First-principles data

Task: estimate the r²SCAN+rVV10 shifted to the HSE06 gap result for C₇H₄CdN₄O₃ [P2₁/c, monoclinic].
Answer: optical absorption edge at 1 μm⁻¹ (direct transitions only) 4.54 eV, calculated excess of the optical onset over the energy gap 0.03 eV, optical absorption edge at 10 μm⁻¹ (direct transitions only) 4.61 eV, linear absorption coefficient (direct transitions, 589 nm) 0.00 per μm and theoretical maximum power conversion efficiency of a 0.5 μm thick solar cell from direct absorption 0.0 %